P substituting for W at the coincidence interface of tetragonal WSi2(110) with Si-terminated 3C-SiC(111), one solute atom per 0.71 nm², with SiC strained -1.7% and -2.5% to fit a 4:9 surface-cell match at 0.2° rotation; RPBE (remark: not checked against measurements; an idealized interface, with no sites tried inside the SiC); segregation energy from a substitutional site in bulk WSi2 (negative if bound) (most stable site): -2.78 eV
aqueous cleavage of the Hf-O bond of Hf(OH)3-OTi(OH)3 (a cluster model of doped or mixed HfO2) by H2O2 (keeping its O-O bond), 3 additional explicit H₂O, etchant at 1 mol L⁻¹, path starting with binding of the new group at the metal center; ωB97M-V/C-PCM//B3LYP-D4 (remark: this method missed its lab check; the metal has fewer neighbors than in many solids, so may react far more easily than its film; the metal may hold too few waters; ωB97M-V's barriers on metals are below measured ones; forms with a further bridge, which can be much lower, were left out); Gibbs energy barrier at 25 °C (largest rise from the reactants or any minimum reached first, even off the path): 97.4 kJ/mol; log10 of the Eyring rate per bond in s⁻¹ (25 °C, 1 mol/L of etchant): -4.3
Pca2₁ ZrO2 with Ga on 3.12% and Ta on 3.12% of the cation sites, mechanically free, single SQS configuration Zr30GaTaO64, uniform polarization flip, spacer layers turn polar and polar layers turn into spacers; r2SCAN+rVV10 (remark: not checked against measurements; the band's highest image may be no saddle; another path to the same state is lower); switching barrier: 84.8 meV per formula unit
beta-Si3N4, rhodium-on-silicon substitution (RhSi), most stable geometry for each charge state; DD-r2SCAN (remark: the supercell may bias an open shell's anisotropy; not checked against measurements); lowest principal value of the elastic dipole (positive if it expands the crystal) (charge 0): 1.2 eV; middle principal value of the elastic dipole (positive if it expands the crystal) (charge 0): 10.2 eV; highest principal value of the elastic dipole (positive if it expands the crystal) (charge 0): 18.2 eV
(10-10) LaCl3, reaction La(NH3)2* + 3 Cl* → La vacancy + LaCl3(NH3)2(g) at a top La atom (originally bonded to 8 Cl), surface unit cell of 1.96 nm²; RPBE//r2SCAN+rVV10 (remark: not checked against measurements; a state may be metastable); desorption energy of the etch product: 1.36 eV
substitutional F at the O site in a-InGaZnO with In:Ga:Zn = 1:3:2, for E_F at the conduction band minimum and ½F2 and ½O2 reservoirs, at the oxygen site formerly bound to gallium at 1.84 and 1.85 Å and zinc at 1.99 Å; r2SCAN (remark: a learned potential made the glass; not checked against measurements; one site in one model); formation energy (charge +1): -0.29 eV
ZrRu3C (space group Pm-3m), relaxed using the r2SCAN functional; PBEsol + Boltzmann transport with a constant mean free path (remark: not checked against measurements); transverse orbital magnetoresistance Δρ/ρ (averaged over three axes, with field times mean free path at 100 T nm): 0.38 %; transverse orbital magnetoresistance Δρ/ρ (averaged over three axes, with field times mean free path at 1000 T nm): 24 %; longitudinal orbital magnetoresistance Δρ/ρ (averaged over three axes, with field times mean free path at 100 T nm): 0.030 %; longitudinal orbital magnetoresistance Δρ/ρ (averaged over three axes, with field times mean free path at 1000 T nm): 0.95 %
underdense amorphous InGaZnO4 of density 4.75 g/cm³, O atom (neighbours Ga at 1.82 Å (which has 3 O), Ga at 1.84 Å (4 O), In at 2.27 Å (5 O); 3.22 Å from the defect) at an O vacancy (charge +1; the missing O was bonded to 1 In, 2 Ga and 1 Zn; nearest metals Ga at 1.9 Å, Ga at 2.1 Å, In at 2.3 Å, Zn at 2.5 Å and Ga at 2.9 Å); r2SCAN (remark: a learned potential made the glass; this form is never the stable one in HSE06); net s spin on the atom (in its PAW sphere): 0.007 electrons; net p spin on the atom (in its PAW sphere): 0.054 electrons
amorphous SiO2 on rutile SnO2(101), O atom (bonded to 2 Si at 1.60 to 1.61 Å with an angle of 138°; 6.4 Å into the amorphous SiO2 from the interface) in a stack; HSE06 ΔSCF (remark: atoms' shifts narrowly missed their lab check; one small model of the interface; includes this model's interface dipole); core-level O 1s binding-energy shift (relative to the mean line inside the rutile SnO2): 1.01 eV
amorphous multicomponent oxide with In, Ga and Zn cations in a mole ratio of 3:1:1, O atom (bonded to 4 In; 2.82 Å from the defect) at an O vacancy (charge 0; the missing O was bonded to 3 In; nearest metals In at 1.9 Å, In at 1.9 Å, In at 2.0 Å, Ga at 3.5 Å and In at 3.8 Å); r2SCAN (remark: such values missed their lab check; a learned potential made the glass); quadrupole coupling C_Q of ¹⁷O: -3.18 MHz; field-gradient asymmetry η: 0.88
clean Ir(111), reaction Ru(EtCp)2 → C14H17Ru* + H* (dissociative adsorption), surface cell area 1.02 nm²; rev-vdW-DF2//r2SCAN+rVV10 (remark: not checked against measurements); reaction energy (from the separated reactants to the product, at the best site found): -0.83 eV
gas-phase metathesis of SiH3N(CH3)2 with Al(C2H5)3 yielding SiH2(CH2CH3)(N(CH3)2) and AlH(C2H5)2; transition-state theory with Eckart tunneling on ωB97M-V//ωB97X-D3(BJ) (remark: not checked against measurements); log10 of the reaction probability per collision (100 °C, high-pressure limit): -14.2; log10 of the reaction probability per collision (200 °C, high-pressure limit): -12.8; log10 of the reaction probability per collision (300 °C, high-pressure limit): -11.8; log10 of the reaction probability per collision (400 °C, high-pressure limit): -11.1
the gas-phase dissociative ionization e⁻ + Cu(vtms) → Cu⁺ + SiMe3(vinyl) + 2 e⁻, vtms: vinyltrimethylsilane; CCSD(T)//ωB97X-D3(BJ) (remark: not checked against measurements); thermochemical threshold energy at 0 K: 8.28 eV
Si2N2O (space group Cmc21), Cu on Si's site, charge -1, spin 1, about C1 symmetry, nucleus: Si with 1 O at 1.63 Å and 3 N at 1.69 to 1.74 Å, 3.14 Å from the atom with the most spin; DD-PBE0 on HSE06 geometries (remark: the isotropic part lacks core polarization); isotropic ²⁹Si hyperfine coupling a: 6.63 MHz; axial ²⁹Si hyperfine coupling b (A∥ = a + 2b): -0.68 MHz
dissociative electron capture by gaseous YCl2 to give YCl⁻ and atomic chlorine; CCSD(T)//ωB97X-D3(BJ) (remark: not checked against measurements); thermochemical threshold energy at 0 K: 4.23 eV
a free-standing (001) film of 6 cation layers cut from polar orthorhombic (Pca21) ZrO2, polar axis c, in-plane lattice relaxed, with areas as cut, with 1 × (OH⁻ added on the positive face and H⁺ added on the negative face) per 27 Å² cell; HSE06 on r2SCAN+rVV10 geometries (remark: not checked against measurements; sensitive to the arrangement of H); vacuum level at the polarization's positive face minus that at its negative face: 0.06 eV